First-principles data

Formula, Symmetry, System, Method, Ionisation energy [eV]
monoclinic Lu2Ge2O7, "C2/m, No. 12", "(110) facet, 10.7 Å film", DFT-r2SCAN, 7.09
monoclinic KGeF2Cl, "P2_1/m, No. 11", "(010) facet, 11.7 Å film", vdW-DF2, 6.58
monoclinic PbHfO3, "C2/m, No. 12", "(110) facet, 14.9 Å film", DFT-PBEsol, 4.94
orthorhombic Sr3AsSb, "Pmmn, No. 59", "(100) facet, 7.1 Å film", DFT (LDA), 3.47
cubic Ba2OsH6, "Fm-3m, No. 225", "(111) facet, 9.2 Å film", rVV10, 2.71
BaZnTiSe4, -, "(100) film, about 12 Å thick (on the ordered crystal's own axes), with Te for the outermost Se", TM, 5.69
monoclinic Sc2S3, "C2/c, No. 15", "(010) facet, 5.4 Å film", DFT-r2SCAN, 5.88
CuS2C2O6F6, P-1, "sheet, 2 layers", rVV10, 6.87